DFT results

Within MACE-MPA-0 (machine-learned potential), tin zinc oxide (SnZnO2) (P3m1, No. 156) (remark: doubtful: it relaxed to a cell whose proportions differ from the given one's by over 8%) is found to have a formation energy of -1.3 eV/atom.
Within PET-OMAD-S (machine-learned potential), V6Cu2CO (P4/mmm) (+3% biaxial strain in the (001) plane) is found to have an energy relative to the unstrained cell of 24.81 meV/atom and a mean in-plane stress, positive in tension of 10.92 GPa.